Calculated properties

formula & space group & system & theory & remark & result \\
\hline
CaO$_6$S$_2$ & R3, rhombohedral & - & rVV10 & doubtful & directional harmonic mean hole mass ⟨1/m$_h$*⟩⁻¹ 1.986 m₀ \\
BaPtPdIn2 & P4/nmm & (100) surface, 7.1 Å film & MS0 & doubtful: it includes the strain energy of another functional's geometry & surface energy σ 0.78 J m⁻² \\
C14 Laves phase BaMg$_2$ & - & - & HSE06 & - & calculated energy band gap 0.00 eV \\
Br$_6$CaSn$_2$ & C2/m, monoclinic & nanosheet, thickness of 3 layers & rVV10 & - & avg. NN distance r$_{NN}$ 2.955 Å; height difference Δz between the highest and lowest atoms 15.88 Å; average interlayer distance d 6.216 Å \\
Ga$_3$Mg$_3$PdPt$_2$ & P31m, trigonal & Ga$_{\mathrm{Pt}}$[0] center, 27-site supercell & PBEsol & - & density of states within about 0.4 eV of the Fermi energy 0.342 states/eV per atom \\
Al$_6$Au$_2$Ba$_2$Si$_3$ & I4mm, tetragonal & V$_{\mathrm{Al}}$[0] center (5-fold site), supercell size: 26 atoms, reference: pure elements & vdW-DF2 & doubtful: it includes the strain energy of another functional's geometry & defect formation enthalpy ΔH$_f$ 0.02 eV \\
HfNi$_8$Y$_3$ & R3m, rhombohedral & - & HSE06 & - & density of states within about 0.4 eV of the Fermi energy 0.445 states/eV per atom \\
Rh4Ni & C2/m & - & PET-OMat-S (machine-learned potential) & - & elastic constant C$_{44}$ 116.5 GPa; VRH Poisson's ratio 0.265; longitudinal sound velocity v$_l$ (polycrystalline) 5.915 km/s; polycrystalline shear wave velocity 3.345 km/s; Debye temperature Θ$_D$ from the average sound velocity 465.2 K \\
Fe$_4$NbZr & F$\bar{4}$3m, cubic & - & PET-OMat-S (machine-learned potential) & - & mean atomic volume 13.9 Å³ per atom \\
CoMn$_4$Ni$_3$ & Im$\bar{3}$m, cubic & - & PBEsol & - & mean atomic volume 11.7 Å³ per atom \\
silicon dioxide & P2$_1$2$_1$2$_1$, orthorhombic & Li$_{\mathrm{Si}}$ center (site 1 of 2), 1 out of 8 & LDA & doubtful: it includes the strain energy of another functional's geometry & energy of substitution 11.22 eV \\
Co$_5$Fe$_3$Mn$_3$Si$_5$ & R3m, rhombohedral & - & r2SCAN & - & mean atomic volume 10.7 Å³ per atom \\
ordered InP$_{0.625}$As$_{0.375}$ & P3m1, trigonal & V$_{\mathrm{As}}$[0] center (site 2 of 3), supercell size: 48 atoms, reference: pure elements & HSE06 & doubtful: it includes the strain energy of another functional's geometry & defect formation enthalpy ΔH$_f$ 2.96 eV \\
BrHOSr & C2/m, monoclinic & - & r²SCAN+D3(BJ) & - & heat of formation -2.30 eV/atom \\
scandium monogermanide & Pnma, orthorhombic & Pb$_{\mathrm{Ge}}$ center, 25% Pb-doped & HSE06 & - & density of states within about 0.4 eV of the Fermi energy 0.397 states/eV per atom \\
Cd3Zn4S7 & Cm & neutral Zn vacancy (site 2 of 4), 28-atom cell & HSE06 & - & calculated largest eigenvalue gap in the neighborhood of the Fermi level 2.142 eV; calculated energy gap between occupied and unoccupied states 0.000 eV; largest single-site spin moment (m$_{max}$) 0.345 μ_B \\
ordered In$_{0.75}$Ga$_{0.25}$As & P3m1, trigonal & In$_{\mathrm{As}}$[0] center (site 1 of 4), supercell size: 32 atoms, reference: pure elements & PBEsol & doubtful & defect formation enthalpy ΔH$_f$ 1.72 eV \\
La2Sc2Ge2N & I4/mmm & neutral Ge-on-Sc antisite, 35-atom cell, from the pure elements & PET-OMat-S (machine-learned potential) & - & defect formation enthalpy ΔH$_f$ 2.78 eV \\
Ag$_3$BrI$_2$ & Cm, monoclinic & O$_{\mathrm{i}}$[0] center, supercell size: 30 atoms, reference: pure elements & mBEEF & doubtful: it includes the strain energy of another functional's geometry & defect formation enthalpy ΔH$_f$ 0.79 eV \\
Ba2RuIrGa6 & Fm-3m & Pd substituting for Ru, 1 in 4 & HSE06 & - & density of states within about 0.4 eV of the Fermi energy 0.245 states/eV per atom \\
SrHN & I4mm & - & PBEsol & - & heat of formation -0.75 eV/atom \\
AlNi$_5$Se$_2$ & I4/mmm, tetragonal & nanosheet, layer count 1 & rVV10 & - & heat of formation -0.33 eV/atom \\
CSe$_2$Ta$_2$ & C2/m, monoclinic & - & rVV10 & - & mean atomic volume 17.9 Å³ per atom \\
CuFePd$_2$ & I4/mmm, tetragonal & (100) slab, slab thickness = 5.8 Å & PBEsol+SOC & - & net magnetic moment μ 0.97 μB/atom \\
B$_2$Ba$_2$MgS$_6$ & C2/m, monoclinic & (100) slab, slab thickness = 14.9 Å & rSCAN & - & valence band maximum below the vacuum level 4.49 eV \\
alpha-TeO2 & P41212 & (100) surface, 7.3 Å film & mBEEF & - & EA 2.86 eV \\
BrC$_2$CsN$_2$Ni & I4/mmm, tetragonal & Ni$_{\mathrm{Br}}$[0] center, supercell size: 28 atoms, reference: pure elements & PET-OMat-S (machine-learned potential) & - & defect formation enthalpy ΔH$_f$ 4.67 eV \\
B$_2$Nb$_3$ & P4/mbm, tetragonal & Se$_{\mathrm{B}}$ center, 1 out of 12 & HISS & - & density of states within about 0.4 eV of the Fermi energy 0.220 states/eV per atom \\
AuPdSc$_2$ & P4/mmm, tetragonal & (110) slab, slab thickness = 7.0 Å & r²SCAN+SOC & - & surface energy σ 1.25 J m⁻² \\
monoclinic C$_5$Nb$_6$ & - & In$_{\mathrm{Nb}}$ center (site 1 of 2), 1 out of 18 & SG4 & - & density of states within about 0.4 eV of the Fermi energy 0.331 states/eV per atom \\
InMn$_2$Pd$_4$Sn & R$\bar{3}$m, rhombohedral & Sn$_{\mathrm{Pd}}$[0] center (next to 1 In, 4 Mn and 3 Sn), 32-site supercell & PBEsol & - & density of states within about 0.4 eV of the Fermi energy 0.478 states/eV per atom; spin polarization ratio near the Fermi energy -30.75 %; total spin magnetic moment of the cell 32.72 μ_B; largest single-site spin moment (m$_{max}$) 3.926 μ_B \\
AgLi$_5$O$_4$ & C2/m, monoclinic & - & TASK & - & median energy of optical transitions 4.736 eV \\